DFT results

Q: What does DFT (PBE) give for ordered Zr₀.₂₅Ti₀.₇₅O₂ (Immm) (+2% biaxial strain in the (001) plane)?
A: The theoretical lowest direct bandgap is 2.039 eV.

Q: What does DFT (PBEsol) give for Be₂CdGeLi (P4/nmm) (remark: doubtful)?
A: The N(E) within ~0.2 eV of EF is 0.343 states/eV per atom.